formula, system, theory, remark, "reaction energy per added molecule (on going from 3.64 to 4.55 per nm², negative if favourable) [eV]", "reaction energy per added molecule (on going from 4.55 to 5.21 per nm², negative if favourable) [eV]"
bare Cu(111) substrate, "ordered monolayer of the thiol C12H26S (R-SH → RS* + ½ H2, R = dodecyl)", optB88-vdW on rev-vdW-DF2 geometries, "not checked against measurements; without the metal adatoms that real thiolates bind; a small difference, which magnifies errors", -2.4, -2.4